PBEsol (partly with r²SCAN force constants) + T-matrix and Boltzmann transport predicts that an O_C center in 3C-SiC (F-43m, cubic) (charge state +1, 1 unpaired electron, free-carrier scattering neglected, defect concentration 1 × 10²⁰ cm⁻³) (remark: the same calculation in r2SCAN missed its lab check on dopants that give free carriers; the defect's scattering is probably a little low; leaves out scattering by the defect's spin or reorientation) has a mean phonon-defect scattering rate τ⁻¹ at 2 THz from the force-constant perturbation V_K alone of 0.31 ns⁻¹, a mean phonon-defect scattering rate τ⁻¹ at 3 THz from the force-constant perturbation V_K alone of 2.2 ns⁻¹, a mean phonon-defect scattering rate τ⁻¹ at 4 THz from the force-constant perturbation V_K alone of 14 ns⁻¹, a mean phonon-defect scattering rate τ⁻¹ at 6 THz from the force-constant perturbation V_K alone of 250 ns⁻¹, a mean phonon-defect scattering rate τ⁻¹ at 8 THz from the force-constant perturbation V_K alone of 56 ns⁻¹ and a mean phonon-defect scattering rate τ⁻¹ at 12 THz from the force-constant perturbation V_K alone of 92 ns⁻¹.